Computed values

Formula	Symmetry	Theory	Heat of formation [eV per atom]
Sc2PtAu	Pmc21, #26	DFT-r2SCAN	-1.1
MnPaCl6	P-31m, #162	r2SCAN+U+rVV10	-1.9
Ca5LaAu6	Cmmm, #65	DFT-r2SCAN	-0.8
Ce3GaBr3	Pm-3m, #221	r2SCAN+rVV10	-1.5